Simulation summary

According to HSE06 ΔSCF on r2SCAN geometries, Hf on Al's site next to La on Al's site in alpha-Al2O3 (space group R-3c) (charge +1, atom: O with 2 Al at 1.86 to 1.87 Å, 1 Hf at 2.07 Å and 1 La at 2.55 Å, 2.1 Å from the defect) (remark: such values missed their lab check) has an O 1s core-level shift relative to the perfect crystal of 0.04 eV.
According to HSE06 ΔSCF on r2SCAN+rVV10 geometries, an O atom (in C2H4O2; bonded to C, and to Si of the surface) of reacted acetic acid (inserted into a surface Si-Si bond) on clean Si(111)-(2×2) adatom–rest-atom surface (0.65 nm⁻² coverage) (remark: not checked against measurements; the real surface's full reconstruction is left out; other products may be lower) has an E_B(O 1s) − E_B(O 1s, O bonded to C in AcOH gas) of -2.10 eV.